DFT results

According to HSE06, O interstitial adjacent to the Ga-terminated GaAs(001)/Al2O3 interface (2.4 Å into the GaAs from interface 2, the lower cation-terminated (001) face of GaAs against Al2O3, bonded to 1 As + 1 Ga at charge 0, bonded to 4 Ga at charge -2, Fermi level at the VBM of GaAs, against O2 molecules) (remark: one site in one model; not checked against measurements) has a formation energy (q = 0) of -1.39 eV. At the r2SCAN with half a core hole level, an O atom (of a hydroxyl; neighbours Ga at 1.81 Å (which has 4 O), Zn at 1.98 Å (4 O); H at 0.966 Å; 0.97 Å from the defect) at interstitial H (charge +1; as a hydroxyl; nearest metals Ga at 2.4 Å, Zn at 2.6 Å, Ga at 3.2 Å, In at 3.2 Å and Ga at 3.4 Å) in amorphous InGaZnO4 of low density (4.75 g/cm³) (1 eV broadening, energy scale calibrated to ZnO's measured peak) (remark: such values missed their lab check; a learned potential made the glass; includes a lasting rearrangement of the glass) shows an E_onset (O K-edge, σ = 0.25 Mb) of 534.74 eV, a centre of gravity of the oxygen K-edge X-ray absorption spectrum over 528–548 eV of 540.38 eV, a location of the 1st of 2 maxima in the O K-edge absorption cross-section of 539.0 eV and an O K-edge absorption peak energy (2nd of 2 peaks) of 547.1 eV. According to PBEsol + harmonic transition-state theory on rescaled r2SCAN geometries and vibrations, Ar migration by the interstitial mechanism in AuAl2 (Fm-3m) (on the way Ar takes a site of Al and pushes that atom out, under 1 bar of Ar, as if the solution stayed dilute and no compound formed) (remark: not checked against measurements; one saddle of the network is mostly a move of host atoms, with an assumed prefactor) has a base-10 logarithm of the permeability in atoms per meter per second at 100 °C of -70.2, a base-10 logarithm of the permeability in atoms per meter per second at 400 °C of -31.5 and a base-10 logarithm of the permeability in atoms per meter per second at 800 °C of -13.4. At the r2SCAN + T-matrix and Boltzmann transport level, La on Al's site in AlSb (F-43m) (neutral, La relaxed off the site, like an interstitial beside a vacancy, 1e20 defects/cm³) (remark: this method missed its lab check; rough, as an atom is too loosely held to be harmonic) shows an average phonon-defect scattering rate at 0.5 THz of 0.40 ns⁻¹, an average phonon-defect scattering rate at 1 THz of 30 ns⁻¹, an average phonon-defect scattering rate at 1.5 THz of 93 ns⁻¹, an average phonon-defect scattering rate at 2 THz of 86 ns⁻¹ and an average phonon-defect scattering rate at 3 THz of 83 ns⁻¹. At the harmonic transition-state theory on optB88-vdW//rev-vdW-DF2 level, the cleavage of CHCHCHCHC* into CCHCHCHC* and H* on the Al/Cu-terminated (101) surface of θ-phase CuAl2 (remark: the same calculation in rev-vdW-DF2 missed its lab check on barriers; the surface itself rearranges) shows a log10(k_f/s⁻¹) at 200 °C of 0.7, a log10(k_f/s⁻¹) at 300 °C of 2.9, a log10(k_f/s⁻¹) at 400 °C of 4.4 and a log10 of the reverse rate constant in s⁻¹ at 300 °C, per site at unit coverages of 5.6. At the HSE06 ΔSCF on r2SCAN+rVV10 geometries level, a surface O atom (bonded to H and Si, and to Cu of the adsorbate; level with the adsorbate-free surface's top heavy atom) beside the adsorbed product of the step O-H* + Cu(dmap)2 → O-Cu(dmap)* + Hdmap (dmap = 1-dimethylamino-2-propoxo) on α-cristobalite SiO2(101) surface with 4.9 single silanol groups per nm² (coverage 0.61 × 10¹⁴ cm⁻²) (remark: its lab check passed, but had no case like this; the product may have lower forms) shows a binding energy E_b of the oxygen 1s level with respect to the vacuum level of the surface without adsorbates (calibrated to one measured line) of 538.94 eV and an O 1s relative binding energy (substrate line set to zero) of 0.99 eV. At the DD-r2SCAN level, the La_Zr defect in m-ZrO2 (μ_tot(q = +2) = 3 μB, μ_tot(q = +1) = 2 μB) (remark: the same atoms are lower as another defect; from an extrapolated curve; such values missed their lab check) shows a Franck–Condon relaxation energy in charge state +2 after a vertical transition from charge state +1 of 1.10 eV and a dimensionless Huang–Rhys coupling constant S for the defect relaxing in charge state +2 from its charge +1 geometry of 29. According to ωB97M-V/SMD//B3LYP-D4 with 12 explicit outer waters, [V(H2O)6]³⁺ + H2PO4⁻ ⇌ [V(H2PO4)(H2O)5]²⁺ + H2O in water (ligand, in any protonation state: phosphate) (remark: this method missed its lab check; the method's mean absolute error on like measurements is 2.5 log units) has a binding constant expressed as log10 K at 25 °C of -0.3 and a standard Gibbs energy of reaction (Δ_rG°) at 25 °C of 1.9 kJ mol⁻¹. According to HSE06 on r2SCAN geometries, the Te recoil in Sb2Te3 (tetradymite structure, primary knock-on with 3 Sb bonds, 140 atoms at 0 K, r2SCAN+rVV10 cell, initial momentum along [-0.48 1 -0.52 -0.01], 46° from the nearest bonded neighbour, 0.2 Å impact parameter on the Te atom 4.3 Å ahead, recoil energy 14.3 eV, single run) (remark: not checked against measurements) has a trajectory maximum of E_pot − E_pot(perfect crystal) of 9.36 eV. According to r2SCAN+rVV10, the reaction C2H5* + H* → C2H6(g) (recombinative desorption) at two neighbouring top atoms (N-C2H5 and N-H) on H-terminated GaN(000-1) apart from the reaction site (75% H coverage of the top-layer atoms, lateral cell area 1.05 nm²) (remark: its electronic state is in doubt) has a q_B(reacting H, TS) of 0.23 e and a q_B(reacting C, TS) of -0.08 e. At the HSE06 level, an N vacancy with added H and F near the interface of Al2O3 on GaN(0001) (1.5 Å into the GaN from interface 1, the Ga face, (0001), of GaN against Al2O3) (remark: one site in one model) shows a net magnetic moment (spin only) in charge state 0 of 1 μ_B and a maximum Hirshfeld spin moment on a single atom (Ga), charge state 0 of 0.34 μ_B. According to HSE06, a nearest-neighbor Ti_Hf–Sr_Hf pair in ordered Hf0.5Zr0.5O2 (No. 7) (ordered alloy, lowest-energy configuration for each charge state) (remark: not checked against measurements) has a lowest principal value of the defect elastic dipole, q = -2, Fermi energy at the valence-band maximum (expansion positive) of 11.0 eV, a middle eigenvalue of the elastic dipole tensor, charge state -2, E_F at the valence band maximum (positive for lattice expansion) of 14.5 eV and a largest principal value of the elastic dipole tensor in charge state -2 with the Fermi level at the VBM (positive for lattice expansion) of 24.1 eV. At the r²SCAN level, IrAl3 (No. 194) (Na3As-type crystal, [-12-10] shear loading on (0001), cell otherwise free to relax) (remark: past the first instability in r2SCAN) shows an effective elastic constant of the slowest sound wave at shear strain γ = 21% of -14.1 GPa, an effective elastic constant of the slowest sound wave at shear strain γ = 24.5% of -52.2 GPa and an effective elastic constant of the slowest sound wave at shear strain γ = 28% of -255.1 GPa. According to r2SCAN on HSE06 geometries, a nearest-neighbor O_i–O_i pair in cubic Y2O3 (charge -1, spin 1/2, about C1 symmetry, nucleus: Y with 7 O at 2.23 to 2.37 Å, 2.26 Å from the atom with the most spin) (remark: this charge is never the stable one) has a Voronoi spin population of the atom of -0.007 electrons. According to PBEsol ΔSCF on HSE06 geometries, an O atom (bonded to 1 Si at 1.61 Å and 1 Hf at 2.02 Å with an angle of 149°; 3.3 Å from the defect's centre; 0.2 Å into the amorphous SiO2 from the interface) at interstitial O (charge 0; 0.3 Å into the amorphous HfO2 from the interface) in a stack of a-HfO2-coated a-SiO2 (remark: atoms' shifts narrowly missed their lab check; one small model of the interface; a lower structure may be missing) has an O 1s core-level shift relative to the same atom in the defect-free structure of -0.05 eV, an O 1s ΔBE, initial-state part (with defect minus without, same atom) of -0.02 eV and a screening part of the defect-induced O 1s core-level shift (same atom, with vs. without the defect) of -0.03 eV. At the r²SCAN level, a nearest-neighbor H_i–Zr_Ga pair in beta-Ga2O3 (charge 0, on the Ga site with 6 O at 1.94 to 2.07 Å, atom: Zr with 1 H at 2.03 Å and 6 O at 2.05 to 2.29 Å, part of the defect) shows a ground-state q_Bader(Zr) of 2.59 e.